{"compound": "ordered Sr0.5Ca0.5MoO4", "space_group": "I-4", "method": "DFT-HSE06", "remark": "doubtful: it includes the strain energy of another functional's geometry", "excess enthalpy over a mechanical mixture of I41/a CaMoO4 and I41/a SrMoO4 [meV/atom]": 7.394}